Calculated properties

DFT (r2SCAN) gives Li2GeO3 (space group Cmc21) (remark: doubtful) a hole eff. mass (directional harmonic avg.) of 2.833 m_0.
DFT (PBEsol) predicts that alpha-NaS (space group P-62m) (+0.8% biaxial strain in the (0001) plane) has a hole eff. mass (directional harmonic avg.) of 1.050 m_0.
DFT (PBE) gives MgZn5O6 (space group P31m) (-1.5% biaxial strain in the (0001) plane) a hole eff. mass (directional harmonic avg.) of 0.596 m_0, a strain-induced change in total energy of 3.809 meV per atom and an average in-plane stress (tensile positive) of -3.201 GPa.
rSCAN predicts that In₂GaAl₂Sb₅ (space group Cm) has a hole eff. mass (directional harmonic avg.) of 0.111 m_0.
vdW-DF-C09 predicts that Sn₃GeO₈ (space group Immm) has a hole eff. mass (directional harmonic avg.) of 1.385 m_0.
DFT (PBE) gives Zn2SeTe (space group P3m1) a hole eff. mass (directional harmonic avg.) of 0.196 m_0, a modulus of rigidity (Hill average) of 23.54 GPa, a VRH Young's modulus of 60.93 GPa, an elastic stiffness constant C11 of 82.21 GPa and an elastic stiffness constant C12 of 35.94 GPa.
RPBE predicts that an ultrathin sheet of Bi₄Te₃Se₃ (+1.5% equibiaxial in-plane strain) has a hole eff. mass (directional harmonic avg.) of 1.107 m_0.
DFT (PBE) predicts that AgS (space group Pnma) has a hole eff. mass (directional harmonic avg.) of 2.432 m_0.
GLLB-SC predicts that Ga₂B₂N₃As (space group Pmm2) (8 GPa) has a hole eff. mass (directional harmonic avg.) of 1.236 m_0.
DFT (LDA) predicts that K2TiCl6 (space group P21/c) (on the lattice of K2SnCl6) (remark: doubtful) has a hole eff. mass (directional harmonic avg.) of 2.893 m_0.
DFT (LDA) predicts that SnSi5 (space group I-4m2) (remark: doubtful: the gap is so narrow that the bands may be inverted) has a hole eff. mass (directional harmonic avg.) of 0.193 m_0.
TPSS predicts that CdHgZn₂S₄ (space group Cm) has a hole eff. mass (directional harmonic avg.) of 0.319 m_0.